Calculated properties

CuAu2TaTe4 (001) surface in Pma2 by r2SCAN+rVV10 (remark: may be polar) => γ_surf 0.54 J/m2
GeAs in C2/c by r2SCANh => mean atomic volume 26.1 Å³ per atom
Nb3Mo18Tc4S47 in P31m by r2SCAN+rVV10 => mean atomic volume 18.0 Å³ per atom
NaLi2SrCaPN4 in P21 by hybrid DFT (HSE06) => calculated bandgap 3.51 eV
wadeite-type Rb2SnSi3O9 (10-10) surface by DFT (r2SCAN) => VBM depth below vacuum 6.28 eV
BaLaPd4GeSi3 in P21/m, (001) surface, another cut by DFT (PBEsol) => γ_surf 0.91 J/m2
TiW4C5 (01-12) surface in R-3m by DFT (r2SCAN) => WF 4.53 eV
Zn5Sn2Si3N10 in I-4 by r2SCAN+rVV10 => shear modulus μ 97 GPa, Young's modulus (Y) 249 GPa
Mn4Sb2O9 in Pbcn by r2SCAN+U => mean atomic volume 11.9 Å³ per atom
Zn5Sn3P6Te2 in I-43m by DFT (r2SCAN) => mean atomic volume 23.9 Å³ per atom
Rh5Bi8 (40-1) surface in C2/m by r2SCAN+rVV10 => γ_surf 0.74 J/m2
RbCu2PaS4 in C2/m, (001) surface by DFT (r2SCAN) (remark: may be polar) => γ_surf 0.49 J/m2
AcFeO3 in R-3c by r2SCAN+U => net magnetic moment μ 0.00 μB/atom
BaAuSb in P63/mmc by r2SCAN+rVV10 => volumetric mass density 8.24 g/cm^3, signed distance to the hull of all other phases (positive above) -127 meV per atom, cohesive energy 4.01 eV per atom, electronic DOS g(EF) 0.03 per eV per atom
AlGeSe (0001) surface in R-3m, against: TiO2 by r2SCAN+rVV10 => IE (semilocal DFT) 4.56 eV, EA (semi-local DFT) 3.48 eV
V16Mo16O87Te in R3m, treated as non-magnetic by r2SCAN+rVV10 => E_f -2.15 eV per atom